Within PBE+D3, SbGaSe2Te in Cm, No. 8 (+2% biaxial strain in (100), no Poisson relaxation) (remark: doubtful) is found to have a mean density of states in a window of roughly ±0.2 eV centred on E_F of 0.141 states/eV per atom.
Within GGA-PBE, lacunar spinel V4AlS8 in F-43m, No. 216 is found to have an atomic volume of 18 Å³ per atom.
Within GGA-PBE, WMoGe2Si2 in P4/mmm, No. 123 is found to have a mean density of states in a window of roughly ±0.2 eV centred on E_F of 0.142 states/eV per atom.
alpha-MnTe was studied in r2SCAN meta-GGA, where its ΔE_f equals -0.6 eV atom⁻¹. Experimentally, it has a formation enthalpy of -26.6 kcal/mol (298 K, calorimetry).
wurtzite CdS in P63mc, No. 186 was studied in GGA-PBEsol, where its frequency of the lowest Γ-point optical mode (negative values denote imaginary frequencies) equals 44.11 cm^-1.
SrPbRu2O6 in I-42m (+1.6% biaxial strain in the (100) plane) was studied in GGA-PBE, where its c lattice constant equals 8.201 Å, its mass per unit volume equals 7.735 g/cm³, its mean nearest-neighbour (NN) spacing equals 2.132 Å, its smallest first-neighbour distance of strontium equals 2.595 Å, its longest center-to-vertex distance in the Sr coordination polyhedron equals 2.830 Å and its out-of-plane strain ε_⊥ for the (100) orientation equals -1.558 %.
MgCd3Zn2O6 in P3m1, No. 156 (P3m1-type order, 12% pairs of dissimilar atoms) was studied in GGA-PBE, where its total energy minus that of the P3m1 configuration in which 25% of pairs are unlike equals -1.067 meV per atom.
ordered InP0.5Sb0.5 in P3m1, No. 156 (under an applied pressure of 4 GPa) was studied in GGA-PBE, where its mean density of states in a window of roughly ±0.2 eV centred on E_F equals 0.035 states/eV per atom.
GaAlB2Sb4 in Pmm2, No. 25 was studied in r2SCAN meta-GGA (remark: doubtful), where its mean density of states in a window of roughly ±0.2 eV centred on E_F equals 0.356 states/eV per atom.
HgTe in P3221 (+1% biaxial strain in the (0001) plane) was studied in r2SCAN meta-GGA, where its theoretical lowest direct band-gap energy E_dir equals 1.236 eV. As measured, unstrained HgTe (zincblende, F-43m) has a band gap of 0.0 eV (298 K, zero-gap, direct).
ordered In0.5Al0.5N in I-42d, No. 122 was studied in PET-MAD-S 1.6+D3(BJ) (machine-learned potential), where its relative total energy (Cm phase taken as zero) equals -43.62 meV per atom.
Within GGA-PBEsol, FeCoPd in P3m1, No. 156 is found to have a mean density of states in a window of roughly ±0.2 eV centred on E_F of 1.190 states/eV per atom, an average Fermi velocity of 2.422 10⁵ m/s, a spin polarisation in the vicinity of the Fermi level of -71.30 % and a maximum spin magnetic moment on a single atom of 2.694 μ_B.